[r2SCAN molecular dynamics] rearranged form of bare monoclinic HfO2(001), then modified (added HCl: 0.9 per nm²), recoil ejection of Cl from the surface, Cl atom 0.86 Å below the topmost atom, with 2 Cl-Hf bonds to the surface, 6.909 eV recoil along the outward surface normal, 1.06 nm² cell, 0 K, single trajectory (remark: the fragment may still share charge with the slab where its flight was stopped): local moment μ_Cl (within atomic spheres, t = 77.71 fs) = 0.00 μ_B, local moment μ_Cl (within atomic spheres, t = 94.21 fs) = 0.25 μ_B